Calculated properties

r2SCAN+rVV10 with PBEsol's Born charges and ε∞ predicts that perovskite BaTiO3 ((001) film clamped to the lattice of LaNiO3, space group P4mm, pseudocubic axes a ≤ b, single domain at 0 K and fixed strain) (remark: this method missed its lab check; the cell is polar, so this may be a frozen ferroelectric's response) has a relative permittivity normal to the film between −1 and +1 MV/cm of 16.2, a field-induced polarization perpendicular to the film at 1 MV/cm of 1.34 μC/cm2 and an energy-storage density W at 1 MV/cm normal to the film of 0.67 J/cm³.

r2SCAN+rVV10 predicts that a 2-atom Fe cluster on bare GaAs(110) (unreacted with the surface) (remark: this method missed its lab check; an atom lies within the surface; rests on an intact structure that is metastable against reacting with the surface; the flat form isn't level) has an E_upright/heaped − E_flat of 0.21 eV.

harmonic transition-state theory on r2SCAN+rVV10//rev-vdW-DF2 gives the reaction Sc(acac)3* + H* → Sc(acac)2* + Hacac* on Sc/Si-terminated ScSi(010) (axes c < a < b) (Hacac: acetylacetone (enol), acac: acetylacetonate) (remark: the same calculation in rev-vdW-DF2 missed its lab check on barriers) a log10 of the forward rate coefficient in s⁻¹ per surface site at 200 °C, for unit coverages of the reactants of -16.6, a log10 of the forward rate coefficient in s⁻¹ per surface site at 300 °C, for unit coverages of the reactants of -11.3, a log10 of the forward rate coefficient in s⁻¹ per surface site at 400 °C, for unit coverages of the reactants of -7.6 and a base-10 logarithm of the per-site reverse rate constant in s⁻¹ at 300 °C and unit coverages of -10.2.

CCSD(T)//ωB97X-D3(BJ) predicts that the protonolysis reaction RhCl3 + HN(CH3)2 → Rh(N(CH3)2)Cl2 + HCl in the gas phase (remark: the same calculation in ωB97M-V missed its lab check on activation energies; the saddle lies below the separated products; a ground state's spin is unsure; its basis overbinds saddles with such heavy atoms, so the barrier is probably too low) has a transition-state enthalpy relative to the separated reactants at 298 K for the triplet pathway of -25.5 kJ mol⁻¹.